{"formula": "SnHgCuAgSe₄", "sg": "Aem2", "xc": "HSE06", "DOS within ~0.4 eV of EF [states/eV per atom]": 0.092}
{"formula": "In5GaAs4Sb2", "sg": "P3m1", "xc": "SG4", "volume per atom [Å3/atom]": 29.3}